{"compound": "Ni2Al3", "space_group": "P-3m1, no. 164", "system": "In diffusion via vacancies, on Al's site, paired with a vacancy of Al", "method": "r2SCAN", "remark": "in the lowest pair an atom of Ni has filled the Al vacancy and left its own site empty", "Bader charge of In in the lowest-energy configuration [e]": 0.10, "magnetic moment of In in the lowest-energy state [Bohr magnetons]": 0, "defect-induced volume change upon relaxation, lowest-energy state [Å³]": -2.3, "closest In-Ni contact in the lowest-energy structure [angstrom]": 2.59, "closest In-Al contact in the lowest-energy structure [angstrom]": 2.82}
{"compound": "CuAu-I ordered In0.5Ga0.5As", "system": "Sn(In)-v(As) complex, In and Ga in alternate (001) planes (the real alloy is mostly random), charge 0, atom: In with 3 As at 2.71 to 2.93 Å, 1 Ga at 2.90 Å and 1 Sn at 3.23 Å, 1.8 Å from the defect", "method": "r2SCAN", "ground-state Bader charge of In [e]": 0.55, "change in In Bader charge relative to the perfect crystal [e]": -0.16}
{"compound": "an extra In atom in amorphous Zr2Al2O7", "system": "charge +3, mean over cells", "method": "r2SCAN", "remark": "a learned potential made the glass", "Q_Bader(In) at the saddle point of the migration path [e]": 1.96, "total spin magnetic moment at the top of the migration barrier [Bohr magnetons]": 0.0, "distance between In and the closest neighboring atom in the activated state of migration [angstrom]": 1.98, "E_strain(TS) of the amorphous host, migration [eV]": 8.76}